Relaxed structures from a DFT study of these cases:
- MoF6 adsorbed on Ge(100)-(2×1), with one H on each dimer atom
- the reaction Ge-H* + MoF6 → Ge-F* + MoHF5 on Ge(100)-(2×1), with one H on each dimer atom
- the reaction Ge-H* + MoF6 → Ge-MoF5* + HF on Ge(100)-(2×1), with one H on each dimer atom
- the reaction MoF6 → MoF5* + F* on Ge(100)-(2×1), with one H on each dimer atom

They can include metastable forms and reference structures, such as a clean host or a free molecule. Learned potentials proposed many of the starting structures, and made any amorphous part.

A slab (6 F, 56 Ge, 24 H and 1 Mo atoms), relaxed in r2SCAN+rVV10 with the first 32 atoms held:
87
Lattice="11.3135 0 0 0 11.3135 0 0 0 30" pbc="T T F"
H 3.677 0.848 6.007
H 9.331 0.846 6
H 4.808 1.98 6.007
H 10.467 1.982 6
H 0.846 3.674 6
H 6.505 3.677 6.007
H 1.982 4.811 6
H 7.637 4.808 6.007
H 3.674 6.503 6
H 9.334 6.505 6.007
H 4.811 7.639 6
H 10.465 7.637 6.007
H 0.848 9.334 6.007
H 6.503 9.331 6
H 1.98 10.465 6.007
H 7.639 10.467 6
Ge 2.828 0 6.937
Ge 8.485 0 6.937
Ge 0 2.828 6.937
Ge 5.657 2.828 6.937
Ge 2.828 5.657 6.937
Ge 8.485 5.657 6.937
Ge 0 8.485 6.937
Ge 5.657 8.485 6.937
Ge 1.414 1.414 8.352
Ge 7.071 1.414 8.352
Ge 4.243 4.243 8.352
Ge 9.899 4.243 8.352
Ge 1.414 7.071 8.352
Ge 7.071 7.071 8.352
Ge 4.243 9.899 8.352
Ge 9.899 9.899 8.352
Ge 0.009 5.641 9.749
Ge 11.291 0.022 9.758
Ge 2.814 2.846 9.757
Ge 8.507 2.807 9.757
Ge 5.634 5.682 9.758
Ge 2.858 8.462 9.755
Ge 8.458 8.507 9.763
Ge 5.68 11.288 9.767
Ge 4.247 1.416 11.103
Ge 7.089 4.264 11.081
Ge 9.89 7.068 11.09
Ge 1.426 9.902 11.074
Ge 1.397 4.235 11.223
Ge 9.889 1.409 11.253
Ge 4.262 7.088 11.258
Ge 7.057 9.883 11.272
Ge 0.002 8.492 12.421
Ge 5.709 2.833 12.451
Ge 8.489 5.654 12.476
Ge 2.842 11.294 12.457
Ge 0 2.822 12.695
Ge 2.778 5.698 12.658
Ge 8.471 11.31 12.716
Ge 5.666 8.47 12.775
Ge 4.155 4.055 13.866
Ge 1.46 1.297 13.978
Ge 6.988 1.501 14.039
Ge 9.843 4.312 14.004
Ge 1.323 7.172 13.99
Ge 9.976 9.809 13.974
Ge 7.159 6.951 14.068
Ge 4.158 9.976 14.053
H 4.913 4.907 15.088
Ge 0.496 10.772 15.249
Ge 5.111 0.544 15.295
Ge 3.297 2.251 15.253
Ge 8.026 3.322 15.306
Ge 10.804 6.183 15.251
Ge 9.054 7.954 15.252
Ge 2.265 9.021 15.278
Ge 6.447 5.276 15.78
F 6.209 8.978 16.442
H 2.931 2.75 16.657
H 8.519 2.817 16.674
H 11.205 5.807 16.686
H 8.794 8.378 16.698
H 2.541 8.629 16.728
H 0.111 11.173 16.681
H 5.471 0.253 16.755
F 4.61 7.091 16.967
F 7.008 6.917 17.846
Mo 5.664 8.206 18.045
F 4.333 9.49 18.229
F 6.822 9.337 18.941
F 5.073 7.348 19.544

A slab (6 F, 56 Ge, 24 H and 1 Mo atoms), relaxed in r2SCAN+rVV10 with the first 32 atoms held:
87
Lattice="11.3135 0 0 0 11.3135 0 0 0 30" pbc="T T F"
H 3.677 0.848 6.007
H 9.331 0.846 6
H 4.808 1.98 6.007
H 10.467 1.982 6
H 0.846 3.674 6
H 6.505 3.677 6.007
H 1.982 4.811 6
H 7.637 4.808 6.007
H 3.674 6.503 6
H 9.334 6.505 6.007
H 4.811 7.639 6
H 10.465 7.637 6.007
H 0.848 9.334 6.007
H 6.503 9.331 6
H 1.98 10.465 6.007
H 7.639 10.467 6
Ge 2.828 0 6.937
Ge 8.485 0 6.937
Ge 0 2.828 6.937
Ge 5.657 2.828 6.937
Ge 2.828 5.657 6.937
Ge 8.485 5.657 6.937
Ge 0 8.485 6.937
Ge 5.657 8.485 6.937
Ge 1.414 1.414 8.352
Ge 7.071 1.414 8.352
Ge 4.243 4.243 8.352
Ge 9.899 4.243 8.352
Ge 1.414 7.071 8.352
Ge 7.071 7.071 8.352
Ge 4.243 9.899 8.352
Ge 9.899 9.899 8.352
Ge 11.291 0.024 9.763
Ge 8.51 2.806 9.763
Ge 2.804 2.851 9.762
Ge 0.022 5.632 9.763
Ge 5.637 5.679 9.763
Ge 2.851 8.464 9.762
Ge 8.463 8.506 9.763
Ge 5.677 11.291 9.763
Ge 4.238 1.413 11.086
Ge 7.076 4.244 11.086
Ge 9.897 7.066 11.086
Ge 1.416 9.904 11.086
Ge 9.905 1.42 11.26
Ge 1.409 4.237 11.26
Ge 4.242 7.071 11.255
Ge 7.071 9.899 11.255
Ge 5.657 2.828 12.442
Ge 0 8.485 12.442
Ge 2.822 0.006 12.461
Ge 8.492 5.65 12.461
Ge 8.487 0.002 12.72
Ge 0 2.828 12.746
Ge 2.826 5.655 12.72
Ge 5.657 8.485 12.724
Ge 1.497 1.332 14.037
Ge 6.988 1.5 13.997
Ge 4.326 4.157 13.997
Ge 9.817 4.324 14.038
Ge 7.155 6.987 14.007
Ge 1.328 7.154 13.997
Ge 9.985 9.816 13.997
Ge 4.159 9.983 14.007
Ge 5.131 0.533 15.268
Ge 3.373 2.301 15.28
Ge 7.94 3.355 15.28
Ge 6.183 5.124 15.268
Ge 10.787 6.201 15.28
Ge 9.018 7.959 15.268
Ge 2.296 9.011 15.267
Ge 0.527 10.769 15.28
F 0.001 2.828 16.437
H 5.522 0.15 16.703
H 3.047 2.708 16.719
H 8.266 2.948 16.719
H 5.792 5.507 16.703
H 11.194 5.875 16.719
H 8.635 8.35 16.703
H 2.679 8.62 16.703
H 0.12 11.095 16.719
F 1.304 1.523 18.293
F 10.005 1.528 18.268
Mo 11.312 2.828 18.312
F 1.305 4.128 18.272
F 10.006 4.134 18.288
F 11.308 2.83 20.151

A slab (6 F, 56 Ge, 24 H and 1 Mo atoms), relaxed in r2SCAN+rVV10 with the first 32 atoms held:
87
Lattice="11.3135 0 0 0 11.3135 0 0 0 30" pbc="T T F"
H 3.677 0.848 6.007
H 9.331 0.846 6
H 4.808 1.98 6.007
H 10.467 1.982 6
H 0.846 3.674 6
H 6.505 3.677 6.007
H 1.982 4.811 6
H 7.637 4.808 6.007
H 3.674 6.503 6
H 9.334 6.505 6.007
H 4.811 7.639 6
H 10.465 7.637 6.007
H 0.848 9.334 6.007
H 6.503 9.331 6
H 1.98 10.465 6.007
H 7.639 10.467 6
Ge 2.828 0 6.937
Ge 8.485 0 6.937
Ge 0 2.828 6.937
Ge 5.657 2.828 6.937
Ge 2.828 5.657 6.937
Ge 8.485 5.657 6.937
Ge 0 8.485 6.937
Ge 5.657 8.485 6.937
Ge 1.414 1.414 8.352
Ge 7.071 1.414 8.352
Ge 4.243 4.243 8.352
Ge 9.899 4.243 8.352
Ge 1.414 7.071 8.352
Ge 7.071 7.071 8.352
Ge 4.243 9.899 8.352
Ge 9.899 9.899 8.352
Ge 11.291 0.02 9.762
Ge 8.506 2.806 9.762
Ge 2.806 2.853 9.762
Ge 0.025 5.635 9.763
Ge 5.632 5.679 9.763
Ge 2.851 8.461 9.763
Ge 8.464 8.507 9.763
Ge 5.679 11.293 9.763
Ge 4.244 1.419 11.086
Ge 7.066 4.241 11.086
Ge 9.904 7.073 11.086
Ge 1.412 9.894 11.086
Ge 9.899 1.414 11.254
Ge 1.42 4.248 11.26
Ge 4.237 7.065 11.26
Ge 7.071 9.899 11.255
Ge 2.828 0 12.441
Ge 8.485 5.657 12.442
Ge 5.65 2.835 12.46
Ge 0.007 8.478 12.461
Ge 8.485 0 12.723
Ge 0.002 2.831 12.72
Ge 2.828 5.657 12.747
Ge 5.654 8.483 12.72
Ge 1.5 1.331 13.997
Ge 6.987 1.498 14.006
Ge 4.325 4.161 14.038
Ge 9.816 4.329 13.997
Ge 7.154 6.985 13.997
Ge 1.332 7.153 14.038
Ge 9.983 9.816 14.007
Ge 4.156 9.982 13.997
Ge 5.124 0.525 15.267
Ge 3.356 2.282 15.28
Ge 7.959 3.361 15.266
Ge 6.202 5.129 15.28
Ge 10.768 6.184 15.28
Ge 9.011 7.953 15.267
Ge 2.301 9.03 15.28
Ge 0.533 10.788 15.267
F 2.826 5.655 16.426
H 5.507 0.134 16.702
H 2.948 2.607 16.719
H 8.35 2.978 16.702
H 5.876 5.537 16.719
H 11.093 5.776 16.719
H 8.62 8.336 16.702
H 2.709 8.704 16.719
H 0.15 11.178 16.703
F 4.132 4.347 18.278
F 1.522 4.353 18.261
Mo 2.827 5.654 18.303
F 1.522 6.96 18.283
F 4.133 6.955 18.258
F 2.83 5.653 20.142

A slab (6 F, 56 Ge, 24 H and 1 Mo atoms), relaxed in r2SCAN+rVV10 with the first 32 atoms held:
87
Lattice="11.3135 0 0 0 11.3135 0 0 0 30" pbc="T T F"
H 3.677 0.848 6.007
H 9.331 0.846 6
H 4.808 1.98 6.007
H 10.467 1.982 6
H 0.846 3.674 6
H 6.505 3.677 6.007
H 1.982 4.811 6
H 7.637 4.808 6.007
H 3.674 6.503 6
H 9.334 6.505 6.007
H 4.811 7.639 6
H 10.465 7.637 6.007
H 0.848 9.334 6.007
H 6.503 9.331 6
H 1.98 10.465 6.007
H 7.639 10.467 6
Ge 2.828 0 6.937
Ge 8.485 0 6.937
Ge 0 2.828 6.937
Ge 5.657 2.828 6.937
Ge 2.828 5.657 6.937
Ge 8.485 5.657 6.937
Ge 0 8.485 6.937
Ge 5.657 8.485 6.937
Ge 1.414 1.414 8.352
Ge 7.071 1.414 8.352
Ge 4.243 4.243 8.352
Ge 9.899 4.243 8.352
Ge 1.414 7.071 8.352
Ge 7.071 7.071 8.352
Ge 4.243 9.899 8.352
Ge 9.899 9.899 8.352
Ge 8.494 2.813 9.749
Ge 11.298 0.017 9.758
Ge 2.806 2.854 9.758
Ge 0.029 5.634 9.755
Ge 5.629 5.679 9.763
Ge 2.851 8.46 9.767
Ge 8.463 8.508 9.758
Ge 5.679 11.292 9.757
Ge 4.26 1.436 11.081
Ge 7.062 4.24 11.089
Ge 9.911 7.074 11.074
Ge 1.418 9.901 11.104
Ge 9.882 1.407 11.223
Ge 1.434 4.26 11.258
Ge 4.228 7.055 11.272
Ge 7.061 9.894 11.253
Ge 8.486 5.664 12.42
Ge 2.881 0.005 12.45
Ge 5.661 2.826 12.475
Ge 0.013 8.465 12.458
Ge 11.263 2.87 12.657
Ge 5.643 8.482 12.716
Ge 8.485 11.307 12.695
Ge 2.837 5.642 12.775
Ge 1.327 1.227 13.866
Ge 7.015 1.484 14.003
Ge 9.808 4.344 13.989
Ge 7.147 6.981 13.974
Ge 9.944 9.782 13.979
Ge 4.159 9.986 14.038
Ge 4.331 4.123 14.067
Ge 1.328 7.147 14.054
H 2.086 2.081 15.087
Ge 5.197 0.494 15.305
Ge 7.977 3.354 15.25
Ge 6.227 5.125 15.251
Ge 10.749 6.191 15.279
Ge 8.98 7.943 15.25
Ge 2.283 9.029 15.295
Ge 0.469 10.736 15.253
Ge 3.62 2.45 15.781
F 3.386 6.153 16.447
H 8.379 2.978 16.685
H 5.968 5.546 16.698
H 11.022 5.798 16.729
H 8.595 8.342 16.682
H 0.103 11.235 16.657
H 5.69 11.302 16.674
H 2.644 8.735 16.753
F 1.784 4.268 16.969
F 4.176 4.092 17.855
Mo 2.833 5.383 18.05
F 1.507 6.673 18.223
F 3.988 6.507 18.958
F 2.231 4.532 19.548

A slab (6 F, 56 Ge, 24 H and 1 Mo atoms), relaxed in r2SCAN+rVV10 with the first 32 atoms held:
87
Lattice="11.3135 0 0 0 11.3135 0 0 0 30" pbc="T T F"
H 3.677 0.848 6.007
H 9.331 0.846 6
H 4.808 1.98 6.007
H 10.467 1.982 6
H 0.846 3.674 6
H 6.505 3.677 6.007
H 1.982 4.811 6
H 7.637 4.808 6.007
H 3.674 6.503 6
H 9.334 6.505 6.007
H 4.811 7.639 6
H 10.465 7.637 6.007
H 0.848 9.334 6.007
H 6.503 9.331 6
H 1.98 10.465 6.007
H 7.639 10.467 6
Ge 2.828 0 6.937
Ge 8.485 0 6.937
Ge 0 2.828 6.937
Ge 5.657 2.828 6.937
Ge 2.828 5.657 6.937
Ge 8.485 5.657 6.937
Ge 0 8.485 6.937
Ge 5.657 8.485 6.937
Ge 1.414 1.414 8.352
Ge 7.071 1.414 8.352
Ge 4.243 4.243 8.352
Ge 9.899 4.243 8.352
Ge 1.414 7.071 8.352
Ge 7.071 7.071 8.352
Ge 4.243 9.899 8.352
Ge 9.899 9.899 8.352
Ge 11.293 0.022 9.762
Ge 2.806 2.849 9.762
Ge 8.507 2.808 9.763
Ge 0.021 5.634 9.763
Ge 5.635 5.681 9.763
Ge 2.853 8.463 9.763
Ge 8.461 8.507 9.763
Ge 5.679 11.289 9.763
Ge 4.241 1.409 11.086
Ge 7.073 4.247 11.087
Ge 9.894 7.069 11.086
Ge 1.42 9.901 11.086
Ge 9.899 1.414 11.255
Ge 1.414 4.242 11.255
Ge 4.248 7.076 11.26
Ge 7.065 9.894 11.26
Ge 5.657 2.828 12.443
Ge 0 8.485 12.441
Ge 8.479 5.664 12.461
Ge 2.835 11.307 12.461
Ge 0 2.828 12.724
Ge 2.831 5.658 12.72
Ge 5.657 8.485 12.747
Ge 8.483 11.311 12.72
Ge 1.498 1.33 14.007
Ge 6.985 1.496 13.999
Ge 4.329 4.16 13.998
Ge 9.816 4.326 14.008
Ge 7.153 6.989 14.039
Ge 1.331 7.157 13.997
Ge 9.983 9.813 13.996
Ge 4.16 9.981 14.038
Ge 5.129 0.544 15.281
Ge 3.361 2.302 15.268
Ge 7.953 3.354 15.268
Ge 6.184 5.112 15.281
Ge 10.788 6.19 15.268
Ge 9.031 7.959 15.28
Ge 2.284 9.012 15.28
Ge 0.526 10.78 15.268
F 5.65 8.484 16.437
H 5.533 0.217 16.721
H 2.978 2.693 16.704
H 8.336 2.963 16.704
H 5.778 5.437 16.72
H 11.18 5.808 16.703
H 8.706 8.369 16.718
H 2.609 8.604 16.719
H 0.134 11.162 16.703
F 4.369 7.167 18.276
F 6.979 7.19 18.279
Mo 5.661 8.482 18.313
F 4.342 9.773 18.3
F 6.953 9.796 18.266
F 5.673 8.481 20.151

A slab (6 F, 56 Ge, 24 H and 1 Mo atoms), relaxed in r2SCAN+rVV10 with the first 32 atoms held:
87
Lattice="11.3135 0 0 0 11.3135 0 0 0 30" pbc="T T F"
H 3.677 0.848 6.007
H 9.331 0.846 6
H 4.808 1.98 6.007
H 10.467 1.982 6
H 0.846 3.674 6
H 6.505 3.677 6.007
H 1.982 4.811 6
H 7.637 4.808 6.007
H 3.674 6.503 6
H 9.334 6.505 6.007
H 4.811 7.639 6
H 10.465 7.637 6.007
H 0.848 9.334 6.007
H 6.503 9.331 6
H 1.98 10.465 6.007
H 7.639 10.467 6
Ge 2.828 0 6.937
Ge 8.485 0 6.937
Ge 0 2.828 6.937
Ge 5.657 2.828 6.937
Ge 2.828 5.657 6.937
Ge 8.485 5.657 6.937
Ge 0 8.485 6.937
Ge 5.657 8.485 6.937
Ge 1.414 1.414 8.352
Ge 7.071 1.414 8.352
Ge 4.243 4.243 8.352
Ge 9.899 4.243 8.352
Ge 1.414 7.071 8.352
Ge 7.071 7.071 8.352
Ge 4.243 9.899 8.352
Ge 9.899 9.899 8.352
Ge 11.291 0.02 9.763
Ge 8.506 2.806 9.762
Ge 2.806 2.853 9.762
Ge 0.024 5.635 9.763
Ge 5.632 5.679 9.763
Ge 2.851 8.461 9.763
Ge 8.464 8.507 9.763
Ge 5.679 11.293 9.763
Ge 4.244 1.419 11.086
Ge 7.066 4.241 11.086
Ge 9.904 7.073 11.086
Ge 1.413 9.894 11.086
Ge 9.899 1.414 11.255
Ge 1.42 4.248 11.26
Ge 4.237 7.066 11.26
Ge 7.071 9.899 11.255
Ge 2.828 0 12.442
Ge 8.485 5.657 12.442
Ge 5.65 2.835 12.46
Ge 0.006 8.479 12.46
Ge 8.485 0 12.724
Ge 0.002 2.831 12.72
Ge 2.828 5.657 12.746
Ge 5.655 8.483 12.72
Ge 1.5 1.331 13.997
Ge 6.987 1.498 14.007
Ge 4.325 4.16 14.037
Ge 9.816 4.328 13.998
Ge 7.154 6.985 13.998
Ge 1.332 7.153 14.037
Ge 9.983 9.816 14.007
Ge 4.157 9.982 13.998
Ge 5.124 0.526 15.268
Ge 3.355 2.284 15.28
Ge 7.959 3.361 15.267
Ge 6.201 5.129 15.28
Ge 10.769 6.184 15.28
Ge 9.011 7.952 15.267
Ge 2.301 9.03 15.28
Ge 0.533 10.788 15.267
F 2.822 5.652 16.438
H 5.507 0.135 16.703
H 2.948 2.612 16.719
H 8.35 2.978 16.703
H 5.874 5.536 16.719
H 11.097 5.777 16.719
H 8.62 8.335 16.703
H 2.708 8.703 16.718
H 0.15 11.179 16.703
F 1.526 4.356 18.282
F 4.133 4.353 18.293
Mo 2.829 5.66 18.314
F 1.524 6.966 18.29
F 4.131 6.964 18.26
F 2.837 5.669 20.152

A slab (6 F, 56 Ge, 24 H and 1 Mo atoms), relaxed in r2SCAN+rVV10 with the first 32 atoms held:
87
Lattice="11.3135 0 0 0 11.3135 0 0 0 30" pbc="T T F"
H 3.677 0.848 6.007
H 9.331 0.846 6
H 4.808 1.98 6.007
H 10.467 1.982 6
H 0.846 3.674 6
H 6.505 3.677 6.007
H 1.982 4.811 6
H 7.637 4.808 6.007
H 3.674 6.503 6
H 9.334 6.505 6.007
H 4.811 7.639 6
H 10.465 7.637 6.007
H 0.848 9.334 6.007
H 6.503 9.331 6
H 1.98 10.465 6.007
H 7.639 10.467 6
Ge 2.828 0 6.937
Ge 8.485 0 6.937
Ge 0 2.828 6.937
Ge 5.657 2.828 6.937
Ge 2.828 5.657 6.937
Ge 8.485 5.657 6.937
Ge 0 8.485 6.937
Ge 5.657 8.485 6.937
Ge 1.414 1.414 8.352
Ge 7.071 1.414 8.352
Ge 4.243 4.243 8.352
Ge 9.899 4.243 8.352
Ge 1.414 7.071 8.352
Ge 7.071 7.071 8.352
Ge 4.243 9.899 8.352
Ge 9.899 9.899 8.352
Ge 11.291 0.024 9.766
Ge 8.51 2.807 9.765
Ge 2.804 2.85 9.765
Ge 0.022 5.633 9.766
Ge 5.637 5.679 9.765
Ge 2.85 8.465 9.765
Ge 8.463 8.505 9.765
Ge 5.677 11.292 9.765
Ge 4.237 1.412 11.088
Ge 7.077 4.245 11.088
Ge 9.897 7.066 11.088
Ge 1.417 9.905 11.088
Ge 9.906 1.421 11.261
Ge 1.407 4.236 11.261
Ge 4.242 7.071 11.255
Ge 7.071 9.9 11.255
Ge 5.657 2.828 12.443
Ge 0 8.485 12.444
Ge 2.819 0.009 12.466
Ge 8.494 5.648 12.466
Ge 8.488 0.003 12.726
Ge 2.826 5.654 12.726
Ge 5.657 8.485 12.731
Ge 0 2.828 12.758
Ge 1.496 1.333 14.045
Ge 6.988 1.502 13.999
Ge 4.325 4.155 13.999
Ge 9.817 4.324 14.045
Ge 7.156 6.986 14.009
Ge 1.326 7.153 14
Ge 9.987 9.817 14
Ge 4.158 9.984 14.009
Ge 5.13 0.534 15.272
Ge 3.373 2.302 15.29
Ge 7.941 3.354 15.29
Ge 6.183 5.122 15.273
Ge 10.787 6.2 15.291
Ge 9.02 7.959 15.273
Ge 2.294 9.012 15.273
Ge 0.527 10.77 15.291
F 11.312 2.826 16.351
H 5.526 0.148 16.705
H 3.05 2.713 16.726
H 8.263 2.943 16.726
H 5.787 5.509 16.705
H 11.199 5.877 16.727
H 8.632 8.355 16.705
H 2.681 8.616 16.705
H 0.115 11.095 16.727
F 1.319 1.525 18.219
F 9.987 1.542 18.196
Mo 0 2.829 18.247
F 1.325 4.118 18.187
F 9.994 4.134 18.215
F 0.001 2.832 20.091

A slab (6 F, 56 Ge, 24 H and 1 Mo atoms), relaxed in r2SCAN+rVV10 with the first 32 atoms held:
87
Lattice="11.3135 0 0 0 11.3135 0 0 0 30" pbc="T T F"
H 3.677 0.849 6.007
H 9.331 0.846 6
H 4.808 1.98 6.007
H 10.467 1.982 6
H 0.846 3.674 6
H 6.505 3.677 6.007
H 1.982 4.811 6
H 7.637 4.808 6.007
H 3.674 6.503 6
H 9.334 6.505 6.007
H 4.811 7.639 6
H 10.465 7.637 6.007
H 0.849 9.334 6.007
H 6.503 9.331 6
H 1.98 10.465 6.007
H 7.639 10.467 6
Ge 2.828 0 6.937
Ge 8.485 0 6.937
Ge 0 2.828 6.937
Ge 5.657 2.828 6.937
Ge 2.828 5.657 6.937
Ge 8.485 5.657 6.937
Ge 0 8.485 6.937
Ge 5.657 8.485 6.937
Ge 1.414 1.414 8.352
Ge 7.071 1.414 8.352
Ge 4.243 4.243 8.352
Ge 9.899 4.243 8.352
Ge 1.414 7.071 8.352
Ge 7.071 7.071 8.352
Ge 4.243 9.899 8.352
Ge 9.899 9.899 8.352
Ge 11.289 0.022 9.765
Ge 8.507 2.804 9.765
Ge 2.808 2.85 9.765
Ge 0.022 5.637 9.765
Ge 5.635 5.677 9.765
Ge 2.848 8.463 9.765
Ge 8.463 8.509 9.765
Ge 5.681 11.292 9.765
Ge 4.248 1.417 11.088
Ge 7.068 4.237 11.088
Ge 9.902 7.076 11.088
Ge 1.409 9.897 11.087
Ge 9.892 1.407 11.261
Ge 1.414 4.242 11.255
Ge 4.243 7.071 11.254
Ge 7.078 9.906 11.261
Ge 2.828 0 12.443
Ge 8.485 5.657 12.444
Ge 5.666 2.82 12.466
Ge 11.304 8.494 12.466
Ge 11.311 2.826 12.726
Ge 2.828 5.657 12.731
Ge 5.659 8.488 12.726
Ge 8.485 0 12.758
Ge 1.497 1.326 13.999
Ge 6.989 1.496 14.045
Ge 4.328 4.158 14.009
Ge 9.811 4.325 14
Ge 7.159 6.988 14
Ge 1.329 7.156 14.009
Ge 9.982 9.818 14.045
Ge 4.16 9.987 13.999
Ge 5.112 0.527 15.289
Ge 3.354 2.294 15.272
Ge 7.959 3.371 15.291
Ge 6.192 5.13 15.274
Ge 10.779 6.183 15.273
Ge 9.012 7.941 15.291
Ge 2.302 9.02 15.273
Ge 0.544 10.787 15.29
F 8.503 0.016 16.349
H 5.434 0.116 16.726
H 2.959 2.681 16.704
H 8.371 3.047 16.727
H 5.804 5.526 16.705
H 11.166 5.787 16.705
H 8.601 8.264 16.727
H 2.698 8.633 16.705
H 0.221 11.199 16.726
F 7.16 1.3 18.217
F 9.808 1.282 18.223
F 7.158 10.021 18.155
F 9.8 10.003 18.216
Mo 8.481 11.309 18.246
F 8.456 11.289 20.09

A slab (1 F, 56 Ge and 23 H atoms), relaxed in r2SCAN+rVV10 with the first 32 atoms held:
80
Lattice="11.3135 0 0 0 11.3135 0 0 0 30" pbc="T T F"
H 3.677 0.849 6.007
H 9.331 0.846 6
H 4.808 1.98 6.007
H 10.467 1.982 6
H 0.846 3.674 6
H 6.505 3.677 6.007
H 1.982 4.811 6
H 7.637 4.808 6.007
H 3.674 6.503 6
H 9.334 6.505 6.007
H 4.811 7.639 6
H 10.465 7.637 6.007
H 0.849 9.334 6.007
H 6.503 9.331 6
H 1.98 10.465 6.007
H 7.639 10.467 6
Ge 2.828 0 6.937
Ge 8.485 0 6.937
Ge 0 2.828 6.937
Ge 5.657 2.828 6.937
Ge 2.828 5.657 6.937
Ge 8.485 5.657 6.937
Ge 0 8.485 6.937
Ge 5.657 8.485 6.937
Ge 1.414 1.414 8.352
Ge 7.071 1.414 8.352
Ge 4.243 4.243 8.352
Ge 9.899 4.243 8.352
Ge 1.414 7.071 8.352
Ge 7.071 7.071 8.352
Ge 4.243 9.899 8.352
Ge 9.899 9.899 8.352
Ge 11.291 0.021 9.757
Ge 2.807 2.85 9.758
Ge 8.507 2.809 9.757
Ge 0.023 5.634 9.76
Ge 5.635 5.679 9.757
Ge 2.848 8.464 9.756
Ge 8.463 8.507 9.758
Ge 5.679 11.291 9.758
Ge 4.243 1.413 11.083
Ge 7.072 4.244 11.085
Ge 9.9 7.071 11.085
Ge 1.413 9.899 11.085
Ge 9.9 1.417 11.248
Ge 4.24 7.071 11.248
Ge 1.416 4.241 11.256
Ge 7.072 9.898 11.254
Ge 5.658 2.827 12.445
Ge 2.83 11.312 12.445
Ge 8.488 5.657 12.451
Ge 0 8.482 12.451
Ge 8.484 0.008 12.708
Ge 0.002 2.822 12.713
Ge 2.834 5.655 12.713
Ge 5.648 8.487 12.707
Ge 1.501 1.329 14.003
Ge 6.988 1.497 14.004
Ge 4.327 4.155 14.003
Ge 9.82 4.315 14.005
Ge 7.123 6.977 14.001
Ge 1.342 7.151 14.005
Ge 9.994 9.848 14.001
Ge 4.16 9.983 14.004
Ge 9.038 7.932 15.193
Ge 5.129 0.527 15.265
Ge 3.363 2.293 15.262
Ge 7.956 3.355 15.267
Ge 6.185 5.113 15.273
Ge 10.809 6.161 15.264
Ge 2.302 9.015 15.268
Ge 0.544 10.785 15.273
H 5.507 0.149 16.706
H 2.983 2.673 16.703
H 8.336 2.975 16.707
H 5.805 5.498 16.711
H 11.155 5.815 16.721
H 2.682 8.636 16.708
H 0.159 11.167 16.71
F 8.608 8.362 16.845

A molecule (5 F, 1 H and 1 Mo atoms), relaxed in r2SCAN+rVV10:
7
pbc="F F F"
H 1.19 -0.095 -1.053
Mo -0.064 -0.001 0.048
F -1.244 1.37 0.373
F 1.236 1.156 0.628
F -0.142 -0.582 1.79
F -0.992 -0.033 -1.54
F 0.016 -1.815 -0.246

A slab (6 F, 56 Ge, 24 H and 1 Mo atoms, net moment 0.4 μB), relaxed in r2SCAN+rVV10 with the first 32 atoms held:
87
Lattice="11.3135 0 0 0 11.3135 0 0 0 30" pbc="T T F"
H 3.677 0.849 6.007
H 9.331 0.846 6
H 4.808 1.98 6.007
H 10.467 1.982 6
H 0.846 3.674 6
H 6.505 3.677 6.007
H 1.982 4.811 6
H 7.637 4.808 6.007
H 3.674 6.503 6
H 9.334 6.505 6.007
H 4.811 7.639 6
H 10.465 7.637 6.007
H 0.849 9.334 6.007
H 6.503 9.331 6
H 1.98 10.465 6.007
H 7.639 10.467 6
Ge 2.828 0 6.937
Ge 8.485 0 6.937
Ge 0 2.828 6.937
Ge 5.657 2.828 6.937
Ge 2.828 5.657 6.937
Ge 8.485 5.657 6.937
Ge 0 8.485 6.937
Ge 5.657 8.485 6.937
Ge 1.414 1.414 8.352
Ge 7.071 1.414 8.352
Ge 4.243 4.243 8.352
Ge 9.899 4.243 8.352
Ge 1.414 7.071 8.352
Ge 7.071 7.071 8.352
Ge 4.243 9.899 8.352
Ge 9.899 9.899 8.352
Ge 11.289 0.021 9.762
Ge 2.807 2.85 9.765
Ge 8.506 2.804 9.762
Ge 0.022 5.635 9.765
Ge 5.636 5.681 9.762
Ge 2.853 8.465 9.762
Ge 8.463 8.507 9.768
Ge 5.678 11.292 9.768
Ge 4.241 1.415 11.092
Ge 7.071 4.243 11.081
Ge 9.9 7.07 11.092
Ge 1.414 9.9 11.081
Ge 9.886 1.401 11.254
Ge 1.414 4.243 11.256
Ge 4.255 7.083 11.254
Ge 7.071 9.899 11.264
Ge 5.662 2.831 12.453
Ge 8.479 5.654 12.454
Ge 0.003 8.491 12.453
Ge 2.825 11.308 12.455
Ge 11.301 2.816 12.712
Ge 2.84 5.669 12.712
Ge 5.663 8.492 12.751
Ge 8.478 11.307 12.75
Ge 1.476 1.325 13.996
Ge 6.981 1.502 14.025
Ge 4.331 4.179 13.995
Ge 9.81 4.305 13.995
Ge 7.159 6.983 14.026
Ge 1.351 7.16 13.995
Ge 9.986 9.81 14.025
Ge 4.154 9.989 14.027
Ge 3.321 2.335 15.241
Ge 10.819 6.15 15.241
Ge 5.076 0.581 15.253
Ge 7.953 3.357 15.292
Ge 6.189 5.126 15.293
Ge 9.066 7.904 15.253
Ge 2.297 9.017 15.293
Ge 0.528 10.781 15.293
F 7.915 10.744 16.441
F 6.241 9.07 16.504
H 5.372 0.286 16.726
H 2.942 2.713 16.68
H 8.345 2.97 16.724
H 5.797 5.513 16.724
H 11.198 5.771 16.68
H 8.771 8.2 16.726
H 2.684 8.624 16.725
H 0.141 11.171 16.725
Mo 7.106 9.932 17.93
F 7.079 0.333 18.627
F 8.82 9.904 18.625
F 7.16 8.247 18.691
F 5.421 9.989 18.692
